Simulation summary

* Cl2 on dehydrated amorphous SiO2 with strained, exposed Si and 1.4 free OH/nm², associative (non-dissociative) adsorption at 0.69 nm⁻²: r2SCAN+rVV10 (remark: one small patch, and a learned potential made the glass; the surface is metastable, as it has a lower form) nearest nonbonded approach of adsorbate Cl to surface O 2.67 Å, largest change in chlorine-chlorine bond length on adsorption 0.023 Å
* ClF3 adsorbed on TiN(111), with a full layer of O in the places of the next N, coverage 1.08 per nm², intact: r2SCAN+rVV10 (remark: an idealized termination; at best metastable, as a reacted form is lower in r2SCAN+rVV10) nearest nonbonded approach of adsorbate Cl to surface O 2.53 Å, maximum adsorption-induced Cl–F bond length change 0.023 Å